Simulation summary

Q: What does r2SCAN give for C49 zirconium disilicide?
A: The elastic stiffness constant C44 is 109 GPa, the elastic stiffness constant C55 is 125 GPa and the elastic stiffness constant C66 is 114 GPa.

Q: What does r2SCAN give for Sr2ScAg3Sn4 in P-4m2?
A: The elastic stiffness constant C11 is 76.3 GPa, the elastic stiffness constant C12 is 46.2 GPa, the elastic stiffness constant C13 is 41.7 GPa, the elastic stiffness constant C33 is 101 GPa, the elastic stiffness constant C44 is 25.1 GPa and the elastic stiffness constant C66 is 28.2 GPa.

Task: estimate the r2SCAN result for ErPdPb in P6̄2m.
Answer: elastic stiffness constant C11 154 GPa, elastic stiffness constant C12 67.4 GPa, elastic stiffness constant C13 77.2 GPa, elastic stiffness constant C33 115 GPa and elastic stiffness constant C44 53.6 GPa

Q: What does r2SCAN give for Ba₂Pd₆CuSi in C2/m?
A: The elastic stiffness constant C44 is 30.7 GPa, the elastic stiffness constant C55 is 26.3 GPa, the elastic stiffness constant C66 is 32.5 GPa, the elastic stiffness constant C15 is -0.4 GPa, the elastic stiffness constant C25 is -15.2 GPa and the elastic stiffness constant C35 is -2.0 GPa.